{"formula": "third intermediate in the aqueous cleavage of the Si-O bond of Si(OH)F2-OSi(OH)3 (a cluster model of SiO2) by water (helped by H3PO4)", "case": "3 further explicit waters, etchant at 1 mol/L, associative path; at this point: adduct", "xc": "B3LYP-D4/C-PCM", "Si(central)–O(leaving) bond length [Å]": 1.883}